Computed values

Formula & System & Method & Remark & Formation energy E_f for μ = ½E(isolated O2) [eV] \\
\hline
cuprite cuprous oxide & Va_O^{0}, neutral charge state & DFT-HSE06 & this method missed its lab check & 2.20 \\
rock-salt strontium oxide & Va_O^{0}, neutral charge state & DFT-HSE06 & this method missed its lab check & 6.45 \\